{"compound": "amorphous InGaZnO4 (cooled at 3 K/ps)", "system": "O atom (bonded to 1 In, 1 Ga and 1 Zn; to 1 In and 3 Zn without the defect; 1.64 Å from the defect) at an O vacancy holding one H (charge +1; as H on metal; the missing O was bonded to 1 In, 1 Ga and 1 Zn; nearest metals In at 1.7 Å, Ga at 2.1 Å, Zn at 2.2 Å, Zn at 2.8 Å and Ga at 3.0 Å)", "method": "r2SCAN", "remark": "not checked against measurements; a learned potential made the glass; without the cell's charged background, about 0.2 eV higher per unit of positive charge; with the core hole its sign may differ", "initial-state O 1s core-level shift (CLS) from the mean O binding energy in the defect-free film [eV]": -0.54, "O 1s BE shift (initial state only, same atom, defective minus pristine) [eV]": -0.34}